First-principles data

| crystal | symmetry | case | theory | remark | result |
|---|---|---|---|---|---|
| ZrCdGa<sub>2</sub> | No. 123 | under 1.5 GPa | SG4 | without LO-TO splitting | maximum zone-center phonon frequency (no LO-TO splitting) 224 cm-1 |
| double perovskite Sr<sub>2</sub>CrSbO<sub>6</sub> | No. 12 | - | PET-OMat-S (machine-learned potential) | without LO-TO splitting | maximum zone-center phonon frequency (no LO-TO splitting) 737 cm-1 |
| ZrAgAl | P-6m2 | - | AM05 | - | enthalpy of formation -0.32 eV atom⁻¹ |
| IrCuMg4 | P4/mmm | on the lattice of IrCuIn4 | DFT-r2SCAN | - | bulk resistivity × MFP, c direction 14.74 10⁻¹⁶ Ω m² |
| AsSeCl | No. 186 | - | DFT (LDA) | - | electron effective mass m* 0.28 m_e |
| Zr<sub>2</sub>Pt<sub>2</sub>GeSn | No. 160 | - | DFT-PBEsol | - | hole conductivity effective mass (directional harmonic mean) 0.435 m_e; G<sub>Hill</sub> 66.08 GPa; E<sub>Hill</sub> 173.2 GPa; single-crystal elastic constant C11 246.4 GPa; single-crystal elastic constant C12 108.9 GPa |
| RuRhInSn | No. 216 | - | PET-OMat-S (machine-learned potential) | - | G<sub>Hill</sub> 50.06 GPa; E<sub>Hill</sub> 135.5 GPa; single-crystal elastic constant C11 204.2 GPa; single-crystal elastic constant C12 129.4 GPa; single-crystal elastic constant C44 60.85 GPa; Poisson's ratio (Hill) 0.354 |
| Na<sub>3</sub>TeO<sub>3</sub>F<sub>3</sub> | No. 146 | under 12 GPa | DFT-r2SCAN | - | average volume per atom 11.3 A^3/atom |